Computed values

According to PET-OMat-S (machine-learned potential), a neutral Mg-on-Al antisite in Mg3Pd4Al2 [P-3m1] (36-atom cell, from the pure elements) has a formation energy of 0.27 eV. At the vdW-DF-cx level, a neutral Sn-on-Mg antisite (13-fold site) in Mg6CoSn2 [P-62m] (27-atom cell, from the pure elements) (remark: doubtful: it includes the strain energy of another functional's geometry) shows a formation energy of 0.14 eV. At the DFT-HSE06 level, a neutral lanthanum self-interstitial (La_i) in La2Pt3Zn2 [P21/m, monoclinic] (28-site supercell, all Δμ = 0 relative to the elemental phases) (remark: doubtful: it includes the strain energy of another functional's geometry) shows a formation energy of 3.66 eV. At the SevenNet-0 (machine-learned potential) level, a neutral Mg-on-In antisite (3-fold site) in Mg2La3In4 [C2/m] (36-atom cell, from the pure elements) shows a formation energy of 0.70 eV.